Crystal; Symmetry; Method; Result
Pd3Ge; Immm; r²SCAN; "average atomic basin volume of palladium from Bader analysis 15.8 Å³; average atomic basin volume of germanium from Bader analysis 12.5 Å³"
CuPt4Ca2Sb3; P-4m2; r²SCAN; "unscreened Drude plasma energy 4.26 eV; lowest of the three principal unscreened plasma energies 3.31 eV; lowest plasmon energy 13.85 eV; plasmonic figure of merit −ε′/ε″ at 633 nm 0.25; solar absorptance of an opaque sample 45 %; T_vis of a 10 nm film 39 %"
C28H20Cl6FeN4; P-1; r²SCAN+rVV10; formation enthalpy -0.02 eV atom⁻¹
C12H18Cl3NO2Si2Ti; P-1; r²SCAN+rVV10; "E above hull 261 meV atom⁻¹; crystal binding energy relative to isolated atoms 4.59 eV atom⁻¹; ρ 1.54 g/cm^3"